- Al2 Rh1 Ru1 (Pm): r²SCAN density of states within about 0.4 eV of the Fermi level 0.309 states/eV per atom, energy relative to the P2/m structure -3.66 meV/atom